Calculated properties

## La8Ge5Bi (I-4, tetragonal), neutral Ge vacancy (site 1 of 2), 28-atom cell, from the pure elements
r2SCAN+SOC results
defect formation enthalpy ΔH_f: 3.1 eV

## RbTi5Se8 (C2/m), neutral Se vacancy (site 1 of 4), 28-atom cell, from the pure elements
DFT-PBEsol results
remark: doubtful: it relaxed to a cell whose proportions differ from the given one's by over 8%
defect formation enthalpy ΔH_f: 3.6 eV

## FePt6Ni5 (Cmmm), neutral Pt vacancy (next to 2 Fe, 6 Ni and 4 Pt), 36-atom cell, from the pure elements
DFT (r2SCAN) results
defect formation enthalpy ΔH_f: 1.8 eV

## LaScGa2 (Fm-3m), neutral Ga vacancy, 32-atom cell, from the pure elements
PET-OMat-S (machine-learned potential) results
defect formation enthalpy ΔH_f: 1.4 eV

## Ba2LaPd4Sn3 (P-4m2, tetragonal), neutral interstitial Sn, 30-atom cell, from the pure elements
hybrid DFT (HSE06) results
remark: doubtful: it includes the strain energy of another functional's geometry
defect formation enthalpy ΔH_f: 1.0 eV

## RuFeP4 (P2/m, monoclinic), neutral Ru-on-Fe antisite defect, 24-atom cell, from the pure elements
DFT-PBEsol results
defect formation enthalpy ΔH_f: 0.0 eV

## CsGeO6I (P312, trigonal), neutral interstitial I, 27-atom cell, from the pure elements
r2SCAN+D3(BJ)-ATM results
defect formation enthalpy ΔH_f: 2.3 eV

## ScIrRh6 (Fm-3m, cubic), neutral Ir-on-Rh antisite defect, 32-atom cell, from the pure elements
DFT (LDA) results
remark: doubtful: it includes the strain energy of another functional's geometry
defect formation enthalpy ΔH_f: -0.1 eV